Computed values

1. monoclinic In2AlAs2Sb in Cm, (010) face, 8.6 Å film: DFT-r2SCAN IP 5.13 eV
2. GaVO4 in C2/m, (001) surface, 18.6 Å film: DFT-r2SCAN IP 7.25 eV
3. ThSe2Cl2 in C2/m, sheet, 2 layers: HSE06+D3(BJ) IP 6.41 eV
4. tetragonal zirconium titanium oxide Zr2TiO6 in P42/mnm, (001) face, 14.1 Å film: DFT-HSE06 IP 5.45 eV
5. Mg2ZnO3, (001) film, about 13 Å thick ({100} on the underlying cubic axes), with Cd for the outermost Zn: DFT-r2SCAN IP 3.12 eV
6. monoclinic Ba2CaWO6 (barium calcium tungstate) in C2/m, (010) face, 5.9 Å film: DFT-r2SCAN IP 5.09 eV
7. GaAlBAs3 in Imm2, (100) surface, 3.8 Å film: DFT-r2SCAN IP 5.17 eV
8. cubic CoAsTe in P213, (001) face, 11.8 Å film: DFT-r2SCAN IP 4.90 eV
9. orthorhombic SrMgSn intermetallic in Pnma, (100) face, 16.2 Å film: DFT-HSE06 IP 4.30 eV
10. monoclinic Ga4BNP4 in Cm, (010) face, 3.6 Å film: DFT-r2SCAN IP 5.75 eV
11. monoclinic lithium thallium bromide Li3Tl2Br5 in C2/m, (010) face, 4.2 Å film: GAM IP 6.36 eV
12. wurtzite magnesium sulfide, (11-20) face, 14.1 Å film: DFT (LDA) IP 6.72 eV
13. cubic RbNa2Bi intermetallic in Fm-3m, (110) face, 8.5 Å film: HISS IP 3.32 eV
14. monoclinic ordered Cd0.4Hg0.4Zn0.2S in Cm, (010) face, 6.1 Å film: HSE12s IP 6.40 eV
15. SiBiTe3 in P-31m, sheet, 2 layers: HSEsol IP 5.51 eV
16. rhombohedral potassium rhodium selenide KRhSe2 in R3m, (11-20) face, 9.6 Å film: mBEEF IP 3.83 eV
17. orthorhombic yttrium niobium nitride YNbN2 in Pnma, (100) face, 8.4 Å film: AM05 IP 3.42 eV
18. CdGeN2 (cadmium germanium nitride), slab cut parallel to the (010) plane, about 14 Å thick (on the ordered crystal's own axes), with Mg for the outermost Cd: vdW-DF3-opt2 IP 5.74 eV
19. Ba2CdB2O6, (100) film, about 8 Å thick, with Sr for the outermost Ba: DFT-HSE06 IP 5.74 eV
20. tetragonal NaAlI4 (sodium tetraiodoaluminate) in I-4, (100) face, 17.8 Å film: r2SCAN+rVV10 IP 6.80 eV
21. orthorhombic CuBiSF2 in Cmcm, (110) face, 14.7 Å film: DFT-HSE06 IP 6.43 eV
22. tetragonal manganese tin telluride MnSn4Te5 in I4, (110) face, 6.9 Å film: r2SCAN+rVV10 (remark: not the ground state) IP 4.48 eV
23. tetragonal BeH2 (beryllium hydride) in I-42d, (110) face, 8.3 Å film: DFT (LDA) IP 7.38 eV
24. trigonal InBSb2 in P3m1, (11-20) face, 4.0 Å film: r2SCAN+D3(BJ) IP 5.12 eV
25. SrTe2 in I4/mcm, (100) surface, 13.8 Å film: N12-SX IP 4.80 eV
26. orthorhombic RbAu2PSe4 in I222, (010) face, 8.0 Å film: DFT-PBEsol IP 5.11 eV
27. hexagonal ordered CaCuP0.5As0.5 in P-6m2, (11-20) face, 4.1 Å film: DFT-PBEsol IP 3.87 eV
28. KSrSb in P63/mmc, (11-20) surface, 11.5 Å film: r2SCAN+SOC IP 2.85 eV
29. orthorhombic cesium lithium antimonide CsLi2Sb in Pmmn, (100) face, 4.8 Å film: HISS+SOC IP 3.02 eV
30. orthorhombic TlMnCl3 (thallium manganese chloride) in Pnma, (001) face, 7.2 Å film: DFT-HSE06 IP 6.83 eV
31. NaO in Immm, (010) surface, 12.1 Å film: rev-vdW-DF2 IP 3.93 eV
32. KCaSbI6 in P312, (11-20) surface, 11.8 Å film: DFT-HSE06 IP 6.76 eV